Crystal & Space group & Case & Functional & Intragranular κ_lat along the a axis (grain size 100 nm) [W/(m·K)] & Lattice thermal conductivity along the b axis within a single 100 nm grain [W/(m·K)] & c-axis κ_ph within one 100 nm crystallite [W/(m·K)] \\
\hline
In3AsP2 & Cc & at 300 K & r2SCAN+rVV10 & 7.2 & 6.5 & 7.3 \\